First-principles data

We ran DFT (PBEsol) on Sc6SnPbS (P3m1) and found that its enthalpy of formation is -0.75 eV/atom.

We ran DFT (PBEsol) on PbS₂ (Pa3̄, cubic) and found that its enthalpy of formation is -0.31 eV/atom.